Relaxed structures from a DFT study of these cases, among others:
- the reaction O(surface) + H2S(g) → S(surface) + H2O(g) on initially bare rutile GeO2(110), after replacing 0.9 O per nm² by S
- the reaction O(surface) + 1/2 S2(g) → S(surface) + 1/2 O2(g) on initially bare rutile GeO2(110), after replacing 0.9 O per nm² by S
- the reaction O(surface) + H2S(g) → S(surface) + H2O(g) on initially bare rutile GeO2(110), after replacing 1.9 O per nm² by S
- the reaction O(surface) + 1/2 S2(g) → S(surface) + 1/2 O2(g) on initially bare rutile GeO2(110), after replacing 1.9 O per nm² by S
- the reaction O(surface) + H2S(g) → S(surface) + H2O(g) on initially bare rutile GeO2(110), after replacing 2.8 O per nm² by S
- the reaction O(surface) + 1/2 S2(g) → S(surface) + 1/2 O2(g) on initially bare rutile GeO2(110), after replacing 2.8 O per nm² by S
- the reaction O(surface) + H2S(g) → S(surface) + H2O(g) on initially bare rutile GeO2(110), after replacing 3.7 O per nm² by S
- the reaction O(surface) + 1/2 S2(g) → S(surface) + 1/2 O2(g) on initially bare rutile GeO2(110), after replacing 3.7 O per nm² by S

They can include metastable forms and reference structures, such as a clean host or a free molecule. Learned potentials proposed many of the starting structures, and made any amorphous part.

The surface at one coverage (Ge48O95S), relaxed in r2SCAN+rVV10 with the first 72 atoms held:
144
Lattice="10.6193 0 0 3.3333 10.0826 0 0 0 31" pbc="T T F"
O 6.471 0.84 2
O 8.796 2.521 2
O 11.121 4.201 2
O 2.828 5.881 2
O 5.153 7.562 2
O 7.478 9.242 2
Ge 5.308 0 3.067
Ge 7.633 1.681 3.067
Ge 9.959 3.361 3.067
Ge 12.284 5.041 3.067
Ge 3.99 6.722 3.067
Ge 6.316 8.402 3.067
O 8.778 0.096 3.162
O 4.163 1.584 3.163
O 11.103 1.776 3.162
O 6.489 3.264 3.163
O 2.809 3.457 3.162
O 8.814 4.944 3.163
O 5.135 5.137 3.162
O 11.139 6.625 3.163
O 7.46 6.818 3.162
O 2.846 8.305 3.163
O 9.786 8.498 3.162
O 5.171 9.986 3.163
Ge 10.618 0 3.459
Ge 2.324 1.68 3.459
Ge 4.649 3.361 3.459
Ge 6.975 5.041 3.459
Ge 9.3 6.722 3.459
Ge 11.626 8.402 3.459
O 6.47 0.84 4.44
O 8.796 2.52 4.44
O 11.121 4.2 4.44
O 2.827 5.881 4.44
O 5.153 7.561 4.44
O 7.478 9.242 4.44
O 10.617 0 5.256
O 2.323 1.68 5.256
O 4.649 3.361 5.256
O 6.974 5.041 5.256
O 9.299 6.722 5.256
O 11.625 8.402 5.256
Ge 6.47 0.84 6.282
Ge 8.795 2.52 6.282
Ge 11.121 4.2 6.282
Ge 2.827 5.881 6.282
Ge 5.152 7.561 6.282
Ge 7.478 9.242 6.282
O 8.347 0.692 6.391
O 4.593 0.988 6.39
O 10.672 2.372 6.391
O 6.918 2.668 6.39
O 2.378 4.053 6.391
O 9.244 4.349 6.39
O 4.704 5.733 6.391
O 11.569 6.029 6.39
O 7.029 7.413 6.391
O 3.275 7.71 6.39
O 9.355 9.094 6.391
O 5.601 9.39 6.39
Ge 1.161 0.84 6.512
Ge 3.486 2.52 6.512
Ge 5.811 4.201 6.512
Ge 8.137 5.881 6.512
Ge 10.462 7.562 6.512
Ge 12.788 9.242 6.512
O 10.617 -0.001 7.677
O 2.323 1.68 7.677
O 4.649 3.36 7.677
O 6.974 5.041 7.677
O 9.3 6.721 7.677
O 11.625 8.402 7.677
O 6.469 0.845 8.246
O 8.793 2.523 8.25
O 11.116 4.203 8.247
O 2.831 5.879 8.246
O 5.154 7.559 8.25
O 7.478 9.237 8.247
Ge 5.307 0 9.407
Ge 7.634 1.68 9.413
Ge 9.958 3.36 9.413
Ge 12.283 5.041 9.407
Ge 3.99 6.722 9.413
Ge 6.314 8.402 9.413
O 8.741 0.147 9.531
O 4.2 1.533 9.532
O 11.065 1.827 9.531
O 2.773 3.508 9.532
O 11.175 6.574 9.532
O 2.882 8.255 9.532
O 9.748 8.549 9.532
O 5.207 9.934 9.532
Ge 10.617 0 9.641
Ge 2.323 1.68 9.636
O 6.528 3.218 9.555
Ge 4.649 3.361 9.646
O 8.844 4.893 9.555
O 5.103 5.189 9.555
Ge 9.299 6.721 9.646
O 7.42 6.864 9.555
Ge 11.625 8.402 9.636
Ge 6.974 5.041 9.688
O 6.47 0.836 10.659
O 8.796 2.519 10.667
O 11.124 4.199 10.659
O 2.823 5.883 10.659
O 5.151 7.563 10.667
O 7.477 9.246 10.659
O 10.617 0 11.484
O 2.314 1.674 11.478
O 4.637 3.353 11.488
O 9.31 6.729 11.488
O 11.633 8.408 11.478
O 6.974 5.041 11.568
Ge 6.471 0.833 12.454
Ge 8.793 2.524 12.463
Ge 11.127 4.198 12.454
Ge 2.821 5.884 12.454
Ge 5.155 7.558 12.463
Ge 7.477 9.248 12.454
O 4.621 0.928 12.746
O 6.942 2.602 12.739
O 2.33 4.098 12.747
O 9.299 4.306 12.739
O 4.648 5.776 12.739
O 11.617 5.984 12.746
O 7.005 7.48 12.739
O 9.326 9.154 12.747
O 8.314 0.748 12.755
O 10.629 2.42 12.755
Ge 3.446 2.491 12.843
Ge 10.502 7.59 12.843
O 3.318 7.662 12.754
O 5.633 9.334 12.754
Ge 1.146 0.83 12.859
Ge 5.755 4.16 12.89
Ge 8.192 5.922 12.89
Ge 12.801 9.252 12.859
O 10.617 0 13.935
O 2.298 1.662 13.924
O 4.576 3.308 13.93
O 9.371 6.773 13.93
O 11.649 8.42 13.924
S 6.974 5.041 14.52

The surface at one coverage (Ge48O94S2), relaxed in r2SCAN+rVV10 with the first 72 atoms held:
144
Lattice="10.6193 0 0 3.3333 10.0826 0 0 0 31" pbc="T T F"
O 6.471 0.84 2
O 8.796 2.521 2
O 11.121 4.201 2
O 2.828 5.881 2
O 5.153 7.562 2
O 7.478 9.242 2
Ge 5.308 0 3.067
Ge 7.633 1.681 3.067
Ge 9.959 3.361 3.067
Ge 12.284 5.041 3.067
Ge 3.99 6.722 3.067
Ge 6.316 8.402 3.067
O 8.778 0.096 3.162
O 4.163 1.584 3.163
O 11.103 1.776 3.162
O 6.489 3.264 3.163
O 2.809 3.457 3.162
O 8.814 4.944 3.163
O 5.135 5.137 3.162
O 11.139 6.625 3.163
O 7.46 6.818 3.162
O 2.846 8.305 3.163
O 9.786 8.498 3.162
O 5.171 9.986 3.163
Ge 10.618 0 3.459
Ge 2.324 1.68 3.459
Ge 4.649 3.361 3.459
Ge 6.975 5.041 3.459
Ge 9.3 6.722 3.459
Ge 11.626 8.402 3.459
O 6.47 0.84 4.44
O 8.796 2.52 4.44
O 11.121 4.2 4.44
O 2.827 5.881 4.44
O 5.153 7.561 4.44
O 7.478 9.242 4.44
O 10.617 0 5.256
O 2.323 1.68 5.256
O 4.649 3.361 5.256
O 6.974 5.041 5.256
O 9.299 6.722 5.256
O 11.625 8.402 5.256
Ge 6.47 0.84 6.282
Ge 8.795 2.52 6.282
Ge 11.121 4.2 6.282
Ge 2.827 5.881 6.282
Ge 5.152 7.561 6.282
Ge 7.478 9.242 6.282
O 8.347 0.692 6.391
O 4.593 0.988 6.39
O 10.672 2.372 6.391
O 6.918 2.668 6.39
O 2.378 4.053 6.391
O 9.244 4.349 6.39
O 4.704 5.733 6.391
O 11.569 6.029 6.39
O 7.029 7.413 6.391
O 3.275 7.71 6.39
O 9.355 9.094 6.391
O 5.601 9.39 6.39
Ge 1.161 0.84 6.512
Ge 3.486 2.52 6.512
Ge 5.811 4.201 6.512
Ge 8.137 5.881 6.512
Ge 10.462 7.562 6.512
Ge 12.788 9.242 6.512
O 10.617 -0.001 7.677
O 2.323 1.68 7.677
O 4.649 3.36 7.677
O 6.974 5.041 7.677
O 9.3 6.721 7.677
O 11.625 8.402 7.677
O 6.466 0.837 8.243
O 8.799 2.523 8.243
O 11.121 4.201 8.249
O 2.823 5.878 8.243
O 5.156 7.565 8.243
O 7.478 9.242 8.249
Ge 7.633 1.68 9.401
Ge 9.96 3.362 9.412
Ge 12.282 5.04 9.412
Ge 3.99 6.721 9.401
Ge 6.317 8.403 9.412
Ge 8.639 10.081 9.412
O 8.741 0.147 9.528
O 6.525 3.213 9.528
O 5.098 5.188 9.528
O 2.882 8.255 9.528
Ge 10.617 0 9.637
O 4.192 1.531 9.551
O 11.073 1.829 9.55
Ge 4.648 3.36 9.637
O 2.769 3.502 9.55
O 8.854 4.9 9.55
Ge 6.974 5.041 9.637
O 11.169 6.573 9.55
O 7.43 6.87 9.55
Ge 11.625 8.402 9.637
O 9.745 8.543 9.55
O 5.211 9.941 9.55
Ge 2.323 1.68 9.681
Ge 9.299 6.721 9.681
O 6.472 0.841 10.649
O 8.793 2.519 10.649
O 2.829 5.883 10.649
O 5.15 7.56 10.649
O 11.121 4.201 10.665
O 7.478 9.242 10.665
O 4.65 3.362 11.478
O 6.972 5.04 11.478
O 11.626 8.403 11.478
O 13.949 10.081 11.478
O 2.323 1.68 11.565
O 9.299 6.722 11.565
Ge 6.475 0.844 12.444
Ge 8.79 2.517 12.444
Ge 2.832 5.885 12.444
Ge 5.147 7.558 12.444
Ge 11.121 4.201 12.46
Ge 7.478 9.242 12.46
O 8.308 0.745 12.729
O 4.642 0.941 12.732
O 10.623 2.419 12.732
O 6.957 2.615 12.729
O 2.349 4.114 12.732
O 9.273 4.288 12.732
O 4.665 5.786 12.729
O 11.618 5.982 12.732
O 6.98 7.461 12.732
O 3.314 7.657 12.729
O 9.325 9.155 12.732
O 5.63 9.329 12.732
Ge 5.811 4.201 12.818
Ge 12.787 9.242 12.818
Ge 1.123 0.813 12.893
Ge 3.522 2.547 12.893
Ge 8.1 5.855 12.893
Ge 10.498 7.588 12.893
O 4.696 3.395 13.924
O 6.926 5.006 13.924
O 11.672 8.436 13.924
O 13.902 10.048 13.924
S 2.323 1.68 14.533
S 9.299 6.721 14.533

The surface at one coverage (Ge48O93S3), relaxed in r2SCAN+rVV10 with the first 72 atoms held:
144
Lattice="10.6193 0 0 3.3333 10.0826 0 0 0 31" pbc="T T F"
O 6.471 0.84 2
O 8.796 2.521 2
O 11.121 4.201 2
O 2.828 5.881 2
O 5.153 7.562 2
O 7.478 9.242 2
Ge 5.308 0 3.067
Ge 7.633 1.681 3.067
Ge 9.959 3.361 3.067
Ge 12.284 5.041 3.067
Ge 3.99 6.722 3.067
Ge 6.316 8.402 3.067
O 8.778 0.096 3.162
O 4.163 1.584 3.163
O 11.103 1.776 3.162
O 6.489 3.264 3.163
O 2.809 3.457 3.162
O 8.814 4.944 3.163
O 5.135 5.137 3.162
O 11.139 6.625 3.163
O 7.46 6.818 3.162
O 2.846 8.305 3.163
O 9.786 8.498 3.162
O 5.171 9.986 3.163
Ge 10.618 0 3.459
Ge 2.324 1.68 3.459
Ge 4.649 3.361 3.459
Ge 6.975 5.041 3.459
Ge 9.3 6.722 3.459
Ge 11.626 8.402 3.459
O 6.47 0.84 4.44
O 8.796 2.52 4.44
O 11.121 4.2 4.44
O 2.827 5.881 4.44
O 5.153 7.561 4.44
O 7.478 9.242 4.44
O 10.617 0 5.256
O 2.323 1.68 5.256
O 4.649 3.361 5.256
O 6.974 5.041 5.256
O 9.299 6.722 5.256
O 11.625 8.402 5.256
Ge 6.47 0.84 6.282
Ge 8.795 2.52 6.282
Ge 11.121 4.2 6.282
Ge 2.827 5.881 6.282
Ge 5.152 7.561 6.282
Ge 7.478 9.242 6.282
O 8.347 0.692 6.391
O 4.593 0.988 6.39
O 10.672 2.372 6.391
O 6.918 2.668 6.39
O 2.378 4.053 6.391
O 9.244 4.349 6.39
O 4.704 5.733 6.391
O 11.569 6.029 6.39
O 7.029 7.413 6.391
O 3.275 7.71 6.39
O 9.355 9.094 6.391
O 5.601 9.39 6.39
Ge 1.161 0.84 6.512
Ge 3.486 2.52 6.512
Ge 5.811 4.201 6.512
Ge 8.137 5.881 6.512
Ge 10.462 7.562 6.512
Ge 12.788 9.242 6.512
O 10.617 -0.001 7.677
O 2.323 1.68 7.677
O 4.649 3.36 7.677
O 6.974 5.041 7.677
O 9.3 6.721 7.677
O 11.625 8.402 7.677
O 6.473 0.836 8.242
O 8.792 2.525 8.242
O 11.124 4.197 8.242
O 2.824 5.886 8.242
O 5.155 7.557 8.242
O 7.474 9.247 8.242
Ge 5.307 0 9.406
Ge 7.633 1.68 9.406
Ge 9.958 3.36 9.406
Ge 12.283 5.041 9.406
Ge 3.99 6.721 9.406
Ge 6.315 8.402 9.406
O 8.746 0.147 9.545
O 4.201 1.538 9.546
O 11.064 1.822 9.545
O 6.519 3.213 9.546
O 2.778 3.508 9.545
O 8.852 4.899 9.546
O 5.096 5.183 9.545
O 11.17 6.574 9.546
O 7.428 6.869 9.545
O 2.884 8.26 9.546
O 9.746 8.544 9.545
O 5.202 9.935 9.546
Ge 2.323 1.68 9.646
Ge 6.974 5.041 9.646
Ge 11.625 8.402 9.646
Ge 10.617 0 9.662
Ge 4.648 3.361 9.662
Ge 9.299 6.721 9.662
O 6.468 0.842 10.647
O 8.797 2.518 10.647
O 11.119 4.203 10.647
O 2.829 5.879 10.647
O 5.151 7.564 10.647
O 7.479 9.239 10.647
O 10.617 0 11.546
O 2.323 1.68 11.486
O 4.648 3.361 11.546
O 6.974 5.041 11.486
O 9.299 6.722 11.546
O 11.624 8.402 11.486
Ge 6.463 0.849 12.442
Ge 8.802 2.511 12.442
Ge 11.114 4.21 12.442
Ge 2.833 5.872 12.442
Ge 5.146 7.571 12.442
Ge 7.484 9.233 12.442
O 8.299 0.74 12.716
O 4.624 0.927 12.716
O 10.641 2.433 12.716
O 6.966 2.62 12.716
O 2.33 4.101 12.716
O 9.274 4.288 12.716
O 4.673 5.794 12.716
O 11.617 5.981 12.716
O 6.981 7.462 12.716
O 3.306 7.649 12.716
O 9.324 9.155 12.716
O 5.649 9.342 12.716
Ge 1.18 0.854 12.871
Ge 3.465 2.506 12.871
Ge 5.831 4.215 12.871
Ge 8.116 5.867 12.871
Ge 10.482 7.576 12.871
Ge 12.767 9.227 12.871
O 2.323 1.68 13.931
O 6.974 5.041 13.931
O 11.625 8.402 13.931
S 10.617 -0.001 14.52
S 4.648 3.36 14.52
S 9.299 6.721 14.52

The surface at one coverage (Ge48O92S4), relaxed in r2SCAN+rVV10 with the first 72 atoms held:
144
Lattice="10.6193 0 0 3.3333 10.0826 0 0 0 31" pbc="T T F"
O 6.471 0.84 2
O 8.796 2.521 2
O 11.121 4.201 2
O 2.828 5.881 2
O 5.153 7.562 2
O 7.478 9.242 2
Ge 5.308 0 3.067
Ge 7.633 1.681 3.067
Ge 9.959 3.361 3.067
Ge 12.284 5.041 3.067
Ge 3.99 6.722 3.067
Ge 6.316 8.402 3.067
O 8.778 0.096 3.162
O 4.163 1.584 3.163
O 11.103 1.776 3.162
O 6.489 3.264 3.163
O 2.809 3.457 3.162
O 8.814 4.944 3.163
O 5.135 5.137 3.162
O 11.139 6.625 3.163
O 7.46 6.818 3.162
O 2.846 8.305 3.163
O 9.786 8.498 3.162
O 5.171 9.986 3.163
Ge 10.618 0 3.459
Ge 2.324 1.68 3.459
Ge 4.649 3.361 3.459
Ge 6.975 5.041 3.459
Ge 9.3 6.722 3.459
Ge 11.626 8.402 3.459
O 6.47 0.84 4.44
O 8.796 2.52 4.44
O 11.121 4.2 4.44
O 2.827 5.881 4.44
O 5.153 7.561 4.44
O 7.478 9.242 4.44
O 10.617 0 5.256
O 2.323 1.68 5.256
O 4.649 3.361 5.256
O 6.974 5.041 5.256
O 9.299 6.722 5.256
O 11.625 8.402 5.256
Ge 6.47 0.84 6.282
Ge 8.795 2.52 6.282
Ge 11.121 4.2 6.282
Ge 2.827 5.881 6.282
Ge 5.152 7.561 6.282
Ge 7.478 9.242 6.282
O 8.347 0.692 6.391
O 4.593 0.988 6.39
O 10.672 2.372 6.391
O 6.918 2.668 6.39
O 2.378 4.053 6.391
O 9.244 4.349 6.39
O 4.704 5.733 6.391
O 11.569 6.029 6.39
O 7.029 7.413 6.391
O 3.275 7.71 6.39
O 9.355 9.094 6.391
O 5.601 9.39 6.39
Ge 1.161 0.84 6.512
Ge 3.486 2.52 6.512
Ge 5.811 4.201 6.512
Ge 8.137 5.881 6.512
Ge 10.462 7.562 6.512
Ge 12.788 9.242 6.512
O 10.617 -0.001 7.677
O 2.323 1.68 7.677
O 4.649 3.36 7.677
O 6.974 5.041 7.677
O 9.3 6.721 7.677
O 11.625 8.402 7.677
O 6.452 0.843 8.268
O 8.795 2.52 8.254
O 11.144 4.19 8.268
O 2.841 5.883 8.279
O 5.149 7.567 8.281
O 7.452 9.258 8.284
Ge 7.618 1.688 9.424
Ge 9.969 3.358 9.425
Ge 1.681 5.036 9.447
Ge 5.29 0.007 9.451
O 8.718 0.146 9.496
O 11.043 1.808 9.522
O 6.545 3.229 9.52
O 8.875 4.894 9.492
Ge 6.999 5.059 9.548
O 5.126 5.191 9.542
O 11.171 6.57 9.543
Ge 4.015 6.725 9.488
O 7.437 6.883 9.506
O 2.865 8.249 9.523
Ge 6.291 8.398 9.49
O 9.739 8.548 9.536
Ge 13.92 10.066 9.541
O 4.193 1.553 9.587
O 2.79 3.499 9.577
Ge 9.3 6.722 9.637
Ge 11.61 8.396 9.605
O 5.171 9.937 9.558
Ge 2.317 1.685 9.671
Ge 4.665 3.368 9.716
O 6.459 0.877 10.715
O 8.803 2.514 10.682
O 11.137 4.152 10.716
O 2.844 5.832 10.703
O 7.457 9.292 10.713
O 5.153 7.57 10.764
O 7.111 5.105 11.377
O 11.595 8.422 11.436
O 13.8 10.029 11.412
O 2.233 1.692 11.495
O 4.769 3.397 11.544
O 9.274 6.694 11.479
Ge 1.069 0.776 12.408
Ge 6.486 0.848 12.546
Ge 8.803 2.512 12.477
Ge 11.115 4.202 12.547
Ge 5.938 4.32 12.477
Ge 2.82 5.876 12.52
O 11.557 6.028 12.543
Ge 7.486 9.262 12.531
O 9.363 9.1 12.565
O 4.698 5.756 12.697
O 3.241 7.648 12.683
Ge 12.688 9.156 12.738
O 5.57 9.436 12.692
O 8.319 0.737 12.819
O 10.627 2.302 12.782
O 7 2.681 12.764
O 9.308 4.257 12.834
O 7.017 7.524 12.763
Ge 10.437 7.545 12.805
Ge 5.135 7.576 12.768
Ge 8.161 5.935 12.852
S 4.567 1.051 13.648
S 2.396 4.005 13.656
O 6.907 5.051 13.807
O 3.377 10.037 13.831
O 9.316 6.72 13.939
O 11.606 8.384 13.906
S 5.075 7.59 15.13
Ge 4.032 9.421 15.462
S 0.416 0.624 16.981

The surface at one coverage (Ge48O90S6), relaxed in r2SCAN+rVV10 with the first 72 atoms held:
144
Lattice="10.6193 0 0 3.3333 10.0826 0 0 0 31" pbc="T T F"
O 6.471 0.84 2
O 8.796 2.521 2
O 11.121 4.201 2
O 2.828 5.881 2
O 5.153 7.562 2
O 7.478 9.242 2
Ge 5.308 0 3.067
Ge 7.633 1.681 3.067
Ge 9.959 3.361 3.067
Ge 12.284 5.041 3.067
Ge 3.99 6.722 3.067
Ge 6.316 8.402 3.067
O 8.778 0.096 3.162
O 4.163 1.584 3.163
O 11.103 1.776 3.162
O 6.489 3.264 3.163
O 2.809 3.457 3.162
O 8.814 4.944 3.163
O 5.135 5.137 3.162
O 11.139 6.625 3.163
O 7.46 6.818 3.162
O 2.846 8.305 3.163
O 9.786 8.498 3.162
O 5.171 9.986 3.163
Ge 10.618 0 3.459
Ge 2.324 1.68 3.459
Ge 4.649 3.361 3.459
Ge 6.975 5.041 3.459
Ge 9.3 6.722 3.459
Ge 11.626 8.402 3.459
O 6.47 0.84 4.44
O 8.796 2.52 4.44
O 11.121 4.2 4.44
O 2.827 5.881 4.44
O 5.153 7.561 4.44
O 7.478 9.242 4.44
O 10.617 0 5.256
O 2.323 1.68 5.256
O 4.649 3.361 5.256
O 6.974 5.041 5.256
O 9.299 6.722 5.256
O 11.625 8.402 5.256
Ge 6.47 0.84 6.282
Ge 8.795 2.52 6.282
Ge 11.121 4.2 6.282
Ge 2.827 5.881 6.282
Ge 5.152 7.561 6.282
Ge 7.478 9.242 6.282
O 8.347 0.692 6.391
O 4.593 0.988 6.39
O 10.672 2.372 6.391
O 6.918 2.668 6.39
O 2.378 4.053 6.391
O 9.244 4.349 6.39
O 4.704 5.733 6.391
O 11.569 6.029 6.39
O 7.029 7.413 6.391
O 3.275 7.71 6.39
O 9.355 9.094 6.391
O 5.601 9.39 6.39
Ge 1.161 0.84 6.512
Ge 3.486 2.52 6.512
Ge 5.811 4.201 6.512
Ge 8.137 5.881 6.512
Ge 10.462 7.562 6.512
Ge 12.788 9.242 6.512
O 10.617 -0.001 7.677
O 2.323 1.68 7.677
O 4.649 3.36 7.677
O 6.974 5.041 7.677
O 9.3 6.721 7.677
O 11.625 8.402 7.677
O 7.477 9.24 8.242
O 6.478 0.85 8.259
O 8.807 2.532 8.273
O 11.126 4.194 8.274
O 2.824 5.864 8.276
O 5.151 7.546 8.259
Ge 5.308 0.014 9.411
Ge 7.637 1.697 9.439
Ge 3.991 6.705 9.442
Ge 6.318 8.385 9.415
O 4.178 1.522 9.511
Ge 2.303 1.66 9.544
O 11.057 1.808 9.539
O 6.524 3.227 9.544
Ge 9.973 3.383 9.484
Ge 12.276 5.016 9.482
O 11.182 6.58 9.528
O 7.448 6.881 9.538
O 2.878 8.254 9.549
O 9.75 8.56 9.521
O 5.197 9.916 9.511
O 8.743 0.142 9.557
O 2.769 3.474 9.55
O 8.864 4.921 9.55
O 5.112 5.178 9.559
Ge 9.322 6.733 9.579
Ge 11.625 8.4 9.637
Ge 13.944 10.071 9.632
Ge 4.656 3.356 9.654
Ge 6.981 5.046 9.69
O 7.476 9.267 10.648
O 6.433 0.878 10.696
O 8.757 2.545 10.688
O 11.141 4.197 10.743
O 2.871 5.849 10.697
O 5.171 7.544 10.693
O 2.256 1.573 11.415
O 4.667 3.295 11.478
O 7 5.084 11.513
O 9.371 6.783 11.472
O 11.579 8.375 11.477
O 3.358 10.055 11.508
Ge 3.439 2.487 12.398
Ge 7.485 9.257 12.437
O 8.343 0.672 12.498
Ge 6.469 0.841 12.527
Ge 8.819 2.497 12.506
Ge 2.848 5.889 12.516
Ge 8.185 5.876 12.514
Ge 5.16 7.597 12.524
O 3.275 7.72 12.526
O 10.644 2.359 12.64
O 2.424 4.038 12.643
O 9.29 4.3 12.618
O 7.035 7.502 12.638
O 4.547 0.97 12.732
Ge 11.147 4.177 12.743
O 11.662 5.987 12.739
Ge 1.118 0.808 12.779
O 9.292 9.179 12.794
Ge 12.732 9.206 12.793
O 5.663 9.374 12.787
Ge 10.496 7.552 12.858
S 6.921 2.682 13.67
S 4.751 5.727 13.656
O 2.428 1.812 13.827
O 11.601 8.404 13.935
S 9.098 6.58 14.404
S 0.015 -0.001 14.498
S 11.158 4.118 15.106
Ge 1.933 2.536 15.475
S 2.976 1.81 17.033

The surface at one coverage (Ge48O87S9), relaxed in r2SCAN+rVV10 with the first 72 atoms held:
144
Lattice="10.6193 0 0 3.3333 10.0826 0 0 0 31" pbc="T T F"
O 6.471 0.84 2
O 8.796 2.521 2
O 11.121 4.201 2
O 2.828 5.881 2
O 5.153 7.562 2
O 7.478 9.242 2
Ge 5.308 0 3.067
Ge 7.633 1.681 3.067
Ge 9.959 3.361 3.067
Ge 12.284 5.041 3.067
Ge 3.99 6.722 3.067
Ge 6.316 8.402 3.067
O 8.778 0.096 3.162
O 4.163 1.584 3.163
O 11.103 1.776 3.162
O 6.489 3.264 3.163
O 2.809 3.457 3.162
O 8.814 4.944 3.163
O 5.135 5.137 3.162
O 11.139 6.625 3.163
O 7.46 6.818 3.162
O 2.846 8.305 3.163
O 9.786 8.498 3.162
O 5.171 9.986 3.163
Ge 10.618 0 3.459
Ge 2.324 1.68 3.459
Ge 4.649 3.361 3.459
Ge 6.975 5.041 3.459
Ge 9.3 6.722 3.459
Ge 11.626 8.402 3.459
O 6.47 0.84 4.44
O 8.796 2.52 4.44
O 11.121 4.2 4.44
O 2.827 5.881 4.44
O 5.153 7.561 4.44
O 7.478 9.242 4.44
O 10.617 0 5.256
O 2.323 1.68 5.256
O 4.649 3.361 5.256
O 6.974 5.041 5.256
O 9.299 6.722 5.256
O 11.625 8.402 5.256
Ge 6.47 0.84 6.282
Ge 8.795 2.52 6.282
Ge 11.121 4.2 6.282
Ge 2.827 5.881 6.282
Ge 5.152 7.561 6.282
Ge 7.478 9.242 6.282
O 8.347 0.692 6.391
O 4.593 0.988 6.39
O 10.672 2.372 6.391
O 6.918 2.668 6.39
O 2.378 4.053 6.391
O 9.244 4.349 6.39
O 4.704 5.733 6.391
O 11.569 6.029 6.39
O 7.029 7.413 6.391
O 3.275 7.71 6.39
O 9.355 9.094 6.391
O 5.601 9.39 6.39
Ge 1.161 0.84 6.512
Ge 3.486 2.52 6.512
Ge 5.811 4.201 6.512
Ge 8.137 5.881 6.512
Ge 10.462 7.562 6.512
Ge 12.788 9.242 6.512
O 10.617 -0.001 7.677
O 2.323 1.68 7.677
O 4.649 3.36 7.677
O 6.974 5.041 7.677
O 9.3 6.721 7.677
O 11.625 8.402 7.677
O 6.48 0.83 8.241
O 7.479 9.231 8.247
O 8.831 2.508 8.26
O 11.135 4.183 8.259
O 2.826 5.859 8.278
O 5.147 7.562 8.269
Ge 5.307 0.011 9.41
Ge 7.638 1.691 9.414
Ge 3.991 6.701 9.448
Ge 6.328 8.366 9.438
O 4.175 1.52 9.528
O 6.518 3.209 9.477
Ge 9.974 3.389 9.476
O 8.867 4.914 9.505
Ge 12.274 5.017 9.476
O 5.111 5.183 9.534
O 11.191 6.587 9.525
O 7.446 6.864 9.54
O 5.212 9.93 9.547
O 8.76 0.131 9.577
Ge 2.32 1.663 9.572
O 11.079 1.798 9.604
Ge 4.658 3.359 9.647
O 2.763 3.465 9.57
Ge 6.981 5.02 9.648
Ge 9.327 6.721 9.579
O 2.873 8.248 9.553
O 9.757 8.553 9.556
Ge 3.337 10.055 9.608
Ge 11.627 8.395 9.676
O 7.464 9.27 10.646
O 6.468 0.871 10.652
O 8.74 2.556 10.657
O 11.124 4.221 10.71
O 2.866 5.852 10.699
O 5.124 7.568 10.711
O 4.691 3.348 11.445
O 7.007 4.937 11.45
O 9.386 6.715 11.462
O 3.417 9.968 11.513
O 2.337 1.57 11.613
O 11.606 8.329 11.558
O 7.041 7.389 12.335
O 8.381 0.649 12.409
Ge 8.126 5.815 12.447
Ge 7.603 9.17 12.44
Ge 6.518 0.817 12.484
O 10.641 2.394 12.482
Ge 8.802 2.506 12.475
Ge 3.612 2.555 12.534
Ge 2.829 5.851 12.517
O 4.679 0.93 12.559
O 2.37 4.017 12.608
O 9.282 4.291 12.598
Ge 5.188 7.462 12.567
O 3.287 7.675 12.627
Ge 1.02 0.875 12.695
Ge 11.136 4.182 12.722
O 11.635 5.973 12.708
O 9.377 9.113 12.735
Ge 12.753 9.187 12.835
Ge 10.439 7.466 12.904
S 4.756 5.574 13.614
S 6.972 2.622 13.702
S 5.823 9.343 13.725
S 8.862 6.54 14.372
S 10.531 0.34 14.498
S 11.599 8.354 14.546
S 3.664 2.277 14.727
S 10.992 4.119 15.046
Ge 2.268 3.576 15.902
S 2.838 3.851 17.819
